First-principles data

[DFT-r2SCAN] monoclinic BeB₂Se₄ (space group Pc): ε_inf = 6.91, wavenumber of the lowest optical phonon at the Γ point = 101 1/cm, max. Gamma-point phonon frequency (incl. LO/TO splitting) = 658 1/cm, dielectric factor 1/ε∞ − 1/ε0 in the Fröhlich coupling = 0.0212
[DFT-r2SCAN] cubic Pd₁₂La₄Sb (space group Im3̄m): cell volume per atom = 19.4 A^3/atom
[DFT-r2SCAN] cubic Rh₂Sb (space group Fm3̄m): r2SCAN electron-phonon resistivity at 300 K in the lowest-resistivity direction = 5.26 micro-ohm cm, resistivity ratio of the least conductive to the most conductive direction at the r2SCAN level = 1, ρph(77 K) from Ziman's formula with r2SCAN = 0.93 micro-ohm cm, r2SCAN phonon-limited TCR at 300 K = 0.35 % per K, electron momentum relaxation time at 300 K (Drude model) = 27.5 fs, ħω_p (r²SCAN) = 5.82 eV
[DFT-r2SCAN] NbTc2Sb (space group Fm-3m): enthalpy of formation = -0.26 eV/atom